1. Lu2ScAl9 [P-3m1]: PBEsol near-Fermi-level density of states (DOS, window half-width ≈ 0.4 eV) 0.348 states/eV per atom
2. trigonal Al10NbW [P312, no. 149], (0001) in-plane biaxial strain of -0.75%: PBEsol (remark: doubtful) near-Fermi-level density of states (DOS, window half-width ≈ 0.4 eV) 0.302 states/eV per atom